First-principles data

Q: What does PBEsol give for ZrTi3Si8 (space group C222) (-2% uniaxial strain along [100])?
A: The longest distance from Si to its first shell of neighbours is 3.262 Å and the mean transverse strain is 0.149 %.